compound, symmetry, system, method, remark, result, observed
F4InNa, R-3m, -, DFT (PBEsol), -, volume per atom 12.8 Å^3/atom, -
10H-SZn, -, "(10-10) biaxial strain, ε∥ = +3%, ε⊥ = 0", DFT (PBE), -, conduction-band effective mass 0.16 m0, unstrained SZn (hexagonal (C6v)): electron mass 0.28 m_e (single crystal)
Pb3Sn, R3m, -, DFT (PBE), -, volume per atom 41.7 Å^3/atom, -
CsAgF2, R-3m, -, mBJ, doubtful, orientationally averaged effective hole mass (harmonic average) 4.828 m0, -